formula, symmetry, functional, result
C₆H₁₄Mo₂N₂O₈S₄Zn, "P2₁, #4", r2SCAN+rVV10, mean electron effective mass 47.00 electron masses
C8H10BrNO, P-1, r2SCAN+SOC, valence spin splitting 0.00 meV; valence spin splitting coefficient α 0.00 eV Å; conduction spin splitting 0.00 meV; conduction spin splitting coefficient α 0.00 eV Å
LaBr₃ (lanthanum tribromide), "Cmcm, #63", r2SCAN+rVV10, electron mass within layers 2.3 m_e; electron density of states mass 1.6 m_e; effective density of conduction states at 300 K 5.3e+19 per cm³; distance to the next conduction band 0.15 eV; hole mass 0.91 m_e; hole mass within layers 0.68 m_e
Sc3MnC4, Immm, r2SCAN, nearest neighbours (C–C) 1.46 Å; nearest neighbours (Mn–C) 2.11 Å; nearest neighbours (Sc–C) 2.34 Å